Simulation summary

With rev-vdW-DF2, we obtain for solid Pt(C8H5F3NO)2 (C8H5F3NO has SMILES [O-]C(=Cc1ccccn1)C(F)(F)F) (molecular crystal, space group P-1, 2 formula units per primitive cell) a lowest optical phonon frequency at Γ of 14 1/cm.